PBEsol, with HSE06's band energies gives BaBi2O6 (P-31m) an acoustic phonon contribution to electron resistivity (to the nearest 5%) of 0.00 %, a τm (electrons) of 14 fs, an electron mobility μe along the most favorable axis, from full electron–phonon matrix elements of 58 cm²/Vs, a thermopower magnitude at an electron density of 10¹⁸ cm⁻³ from the same model of 360 uV/K, an electron density-of-states effective mass (HSE06) of 0.47 m0 and a basal-plane electron mobility (tetragonal, trigonal or hexagonal crystal) of 58 cm²/Vs.
PBEsol, with HSE06's band energies gives HoLiS2 (P-421m) an acoustic phonon contribution to electron resistivity (to the nearest 5%) of 5 %, a τm (electrons) of 14 fs, an electron mobility μe along the most favorable axis, from full electron–phonon matrix elements of 71 cm²/Vs, a thermopower magnitude at an electron density of 10¹⁸ cm⁻³ from the same model of 380 uV/K, an electron density-of-states effective mass (HSE06) of 0.57 m0 and a basal-plane electron mobility (tetragonal, trigonal or hexagonal crystal) of 36 cm²/Vs.
PBEsol, with HSE06's band energies predicts that Ga2ZnGeAs4 (I-42m) (carriers: electrons) has an acoustic phonon contribution to electron resistivity (to the nearest 5%) of 10 % and an electron density-of-states effective mass (HSE06) of 0.06 m0.
PBEsol, with HSE06's band energies gives ordered In0.25Al0.75Sb (P-43m) an acoustic phonon contribution to electron resistivity (to the nearest 5%) of 5 %, a τm (electrons) of 120 fs, an electron mobility μe along the most favorable axis, from full electron–phonon matrix elements of 690 cm²/Vs, a thermopower magnitude at an electron density of 10¹⁸ cm⁻³ from the same model of 320 uV/K, an electron density-of-states effective mass (HSE06) of 0.31 m0 and a μ(m*_DOS/m0)^(3/2) for electrons of 120 cm²/Vs.
PBEsol, with HSE06's band energies gives Al2BeC2 (I-42d) (carriers: electrons) an acoustic phonon contribution to electron resistivity (to the nearest 5%) of 25 % and an electron density-of-states effective mass (HSE06) of 0.29 m0.
PBEsol, with HSE06's band energies gives ZnAl2GeSb4 (I-42m) (carriers: both) an acoustic phonon contribution to electron resistivity (to the nearest 5%) of 10 %, an electron density-of-states effective mass (HSE06) of 0.41 m0, a hole mobility μh along the most favorable axis, calculated with full matrix elements of 830 cm²/Vs, an in-plane hole mobility (ab plane of a tetragonal, trigonal or hexagonal crystal) of 790 cm²/Vs, a μh along c (tetragonal, trigonal or hexagonal) of 830 cm²/Vs and a product of the hole mobility and the 3/2 power of the relative DOS effective mass of 280 cm²/Vs.
PBEsol, with HSE06's band energies predicts that Si2BP (I-42d) has an acoustic phonon contribution to electron resistivity (to the nearest 5%) of 20 %, a τm (electrons) of 180 fs, an electron mobility μe along the most favorable axis, from full electron–phonon matrix elements of 1500 cm²/Vs, a thermopower magnitude at an electron density of 10¹⁸ cm⁻³ from the same model of 380 uV/K, an electron density-of-states effective mass (HSE06) of 0.59 m0 and a basal-plane electron mobility (tetragonal, trigonal or hexagonal crystal) of 1500 cm²/Vs.
PBEsol, with HSE06's band energies gives MoWSe2S2 (P-6m2) (carriers: electrons) an acoustic phonon contribution to electron resistivity (to the nearest 5%) of 30 % and an electron density-of-states effective mass (HSE06) of 1.46 m0.